{"compound": "orthorhombic Ti3AsN", "space_group": "Cmcm, orthorhombic", "method": "DFT (r2SCAN)", "G [GPa]": 103, "tensile modulus [GPa]": 262}
{"compound": "Y3RuCu2", "space_group": "P-3m1", "method": "DFT (r2SCAN)", "G [GPa]": 38, "tensile modulus [GPa]": 100}
{"compound": "monoclinic palladium boride (Pd5B2)", "space_group": "C2/c, monoclinic", "method": "DFT (r2SCAN)", "G [GPa]": 55, "tensile modulus [GPa]": 151}
{"compound": "monoclinic scandium niobium nitride (Sc5NbN4)", "space_group": "C2/m, monoclinic", "method": "DFT (r2SCAN)", "G [GPa]": 111, "tensile modulus [GPa]": 269}
{"compound": "cubic yttrium palladium phosphide (Y3Pd20P6)", "space_group": "Fm-3m, cubic", "method": "DFT (r2SCAN)", "G [GPa]": 39, "tensile modulus [GPa]": 109}
{"compound": "tetragonal Li2BaSiTe4", "space_group": "I-42m, tetragonal", "method": "DFT (r2SCAN)", "G [GPa]": 15, "tensile modulus [GPa]": 38}
{"compound": "Ag2HgSnTe4", "space_group": "I-42m", "method": "DFT (r2SCAN)", "G [GPa]": 13, "tensile modulus [GPa]": 36}
{"compound": "PN5S3F2", "space_group": "R3m", "method": "r²SCAN+rVV10", "G [GPa]": 8, "tensile modulus [GPa]": 20}